According to ωB97M-V/SMD//B3LYP-D4 with 12 explicit outer waters and a learned potential's vibrations, the aqueous conversion of [Ni(NH2OH)(OH)(H2O)4]⁺ (octahedral, triplet, ligand bound by 1 amine N, protonated at O on N) to [Ni(NH2O)(H2O)5]⁺ (octahedral, triplet, ligand bound by 1 amine N) (balanced by liquid water; ligand, in any protonation state: hydroxylamine) (remark: not checked against measurements; unsure by about 10 kJ/mol) has a Gibbs energy change under standard-state conditions at 25 °C of 5.0 kJ mol⁻¹.
According to PBE0-D3(BJ)/SMD//B3LYP-D4 with no outer waters, the aqueous conversion of [Ca(SO4)(OH)(H2O)5]⁻ (distorted pentagonal bipyramidal, singlet, ligand bound by 1 sulfuryl O) to [Ca(SO4)(OH)(H2O)4]⁻ (pentagonal bipyramidal, singlet, ligand bound by 2 sulfuryl O) (balanced by liquid water; ligand, in any protonation state: sulfate) (remark: not checked against measurements) has a Gibbs energy change under standard-state conditions at 25 °C of 2.7 kJ mol⁻¹.